- Fe3InSn2 (space group P6/mmm): WC (remark: not the ground state) density of states within about 0.2 eV of the Fermi level 0.586 states/eV per atom, spin polarisation near the Fermi level -26.85 %, largest spin moment on one atom 2.073 μB